Simulation summary

vacancy-compensated B-doped ZrO₂ in the antipolar Pbca structure, 12.5% B on cation sites, 3.12% V_O on O sites, zero external stress, random alloy modelled by one Zr₂₈B₄O₆₂ SQS | r2SCAN+rVV10 | mean Bader charge of B 2.42 e | mean Bader charge of Zr 2.69 e | mean Bader charge of O -1.37 e
monoclinic (P21/c) HfO2 with B on 6.25% of the cation sites and compensating vacancies on 1.56% of the O sites, stress-free, one quasi-random Hf30B2O63 cell | r2SCAN+rVV10 | mean Bader charge of B 2.43 e | mean Bader charge of Hf 2.72 e | mean Bader charge of O -1.37 e